DFT results

| Crystal | Case | Method | Quadrupole coupling eQVzz/h of ¹¹B [MHz] | Field-gradient asymmetry η | Net spin on the atom (in its Voronoi cell) [electrons] | Net s spin on the atom (in its PAW sphere) [electrons] | Net p spin on the atom (in its PAW sphere) [electrons] |
|---|---|---|---|---|---|---|---|
| c-boron nitride | nitrogen–boron divacancy, charge +1, spin 1/2, about Cs symmetry, nucleus: B with 4 N at 1.52 to 1.59 Å, 1.52 Å from the atom with the most spin | hybrid DFT (HSE06) | 0.43 | 0.26 | -0.008 | -0.004 | -0.013 |